Calculated properties

Q: What does r2SCAN+rVV10 give for tetragonal titanium aluminide (101)/hexagonal boron nitride (0001) (remark: this method failed a lab check: work of separation)?
A: The work of separation is 0.329 J/m².

Task: estimate the r2SCAN+rVV10 result for cubic K₃OI(110)/tetragonal copper gallium sulfide (110).
Answer: work of separation 0.345 J/m², shortest distance across 3.20 Å and interface dipole -2.32 eV

Q: What does r2SCAN+rVV10 with HSE06 band edges give for a film of cubic zinc thioaluminate (100) on monoclinic bismuth vanadate (010)?
A: The valence offset (film less substrate) is 1.46 eV and the conduction offset (film less substrate) is 1.73 eV.

Task: estimate the r2SCAN+rVV10 with HSE06 band edges result for a film of trigonal BaMg₂P₂(0001) on orthorhombic Ag₂BaSnSe₄(100).
Answer: valence offset (film less substrate) -0.255 eV and conduction offset (film less substrate) 0.629 eV

Task: estimate the r²SCAN result for the (010) surface of Zn3TeSe2 (Cc).
Answer: surface energy 0.3 J/m²

Q: What does r2SCAN+rVV10 with HSE06 band edges give for a film of tetragonal bismuth oxyselenide (103) on cubic lead sulfide (110)?
A: The valence offset (film less substrate) is -0.984 eV and the conduction offset (film less substrate) is -0.479 eV.

Q: What does r2SCAN+rVV10 give for 1L tungsten disulfide on a tantalum(100) electrode (remark: the sheet didn't stay whole)?
A: The unrelaxed work of separation is 2.43 J/m², the spacing is 2.19 Å, the work function of the contact is 3.92 eV and the change of vacuum level on adding the sheet is 0.568 eV.

Q: What does r2SCAN+rVV10 give for monoclinic indium tantalate (110)/rhombohedral Ba₃W₂O₉(011̄2)?
A: The work of separation is 0.774 J/m², the shortest distance across is 2.14 Å and the interface dipole is 1.07 eV.